Calculated properties

ordered Si₀.₅Ge₀.₅ (F4̄3m, #216), silicon recoil atom, 144-atom simulation box at 0 K, 4 bonded Ge neighbours, impulse along [1 1 0.17] at 28° to the direction towards one of them, Si atom 3.9 Å forward along the recoil axis and 0.5 Å off it by r2SCAN molecular dynamics -> greatest distance of the primary recoil atom from its original site for an initial kinetic energy of 6.91 eV 1.71 Å, greatest distance of the primary recoil atom from its original site for an initial kinetic energy of 8.29 eV 2.22 Å, greatest distance of the primary recoil atom from its original site for an initial kinetic energy of 9.95 eV 2.48 Å, greatest distance of the primary recoil atom from its original site for an initial kinetic energy of 11.9 eV 2.70 Å, greatest distance of the primary recoil atom from its original site for an initial kinetic energy of 14.3 eV 2.97 Å, greatest distance of the primary recoil atom from its original site for an initial kinetic energy of 17.2 eV 3.43 Å